[HSE06] rhombohedral YOF (R-3m), point defect Se_F: distance from the Se atom to its nearest neighbour, O (charge +5) = 1.72 Å, displacement of the Se atom from the lattice site (charge +5) = 2.24 Å, distance from the Se atom to its nearest neighbour, O (charge +1) = 1.86 Å, displacement of the Se atom from the lattice site (charge +1) = 0.68 Å, distance from the Se atom to its nearest neighbour, Y (charge -1) = 2.56 Å, displacement of the Se atom from the lattice site (charge -1) = 0.15 Å